Within PET-OMAD-S (machine-learned potential), rhombohedral ordered Zn$_{0.25}$Cd$_{0.75}$Te$_{0.75}$Se$_{0.25}$ (space group R3m) is found to have a lowest optical phonon at the zone centre (negative if imaginary) of 34.50 cm⁻¹.
Within DFT (PBEsol), orthorhombic lanthanum yttrium oxide (space group Imma) is found to have a lowest optical phonon at the zone centre (negative if imaginary) of -70.51 cm⁻¹.
orthorhombic S$_8$TaV$_2$W (space group Pmm2) (+0.8% (010) biaxial strain) was studied in rVV10, where its lowest optical phonon at the zone centre (negative if imaginary) equals 22.52 cm⁻¹.
Within DFT (PBEsol), orthorhombic ordered SrS$_{0.25}$Se$_{0.75}$ (space group Pmmm) is found to have a lowest optical phonon at the zone centre (negative if imaginary) of 69.33 cm⁻¹, a mean electronic relative permittivity of 5.261 and a long-wavelength refractive index (mean over directions) of 2.294.
Within r2SCAN meta-GGA, monoclinic KLa$_2$NbO$_6$ (space group C2/m) is found to have a lowest optical phonon at the zone centre (negative if imaginary) of 93.64 cm⁻¹.
Within HSE06 hybrid DFT, tetragonal MgPd$_2$ScY (space group I$\bar{4}$m2) is found to have a lowest optical phonon at the zone centre (negative if imaginary) of 71.17 cm⁻¹.
orthorhombic AlGaInSb$_3$ (space group Cmc2$_1$) was studied in PET-MAD-S 1.6 (machine-learned potential), where its lowest optical phonon at the zone centre (negative if imaginary) equals 33.71 cm⁻¹, its mean lattice thermal conductivity at 300 K equals 12.21 W/(m K) and its mean lattice thermal conductivity at 300 K with a single isotope of each element equals 12.31 W/(m K).
Within PET-MAD-S 1.6 (machine-learned potential), trigonal Au$_2$Cd$_2$MgY (space group P$\bar{3}$m1) (+0.5% (0001) biaxial strain) is found to have a lowest optical phonon at the zone centre (negative if imaginary) of 45.40 cm⁻¹.